| compound | system | theory | remark | lowest resonant phonon-scattering frequency (sharp or broad, from the scattering phase shifts) [THz] |
|---|---|---|---|---|
| 4H-carborundum | Mo-for-Si substitution, 4H, Si(k) site, q = +2 | HSE06 (partly with r²SCAN force constants) + T-matrix | not checked against measurements; the defect's scattering is probably a little low; a charged defect's resonance can depend on the cell's size; from a small supercell, whose images affect the defect strongly | 4.9 |